Task: estimate the r2SCAN result for BaPaO3 (Pm-3m).
Answer: maximum magnetic moment on an individual atom 0.73 Bohr magnetons, saturation magnetization 0.00 T and ferromagnetic stabilization energy relative to the lowest competing magnetic order -4 meV per magnetic atom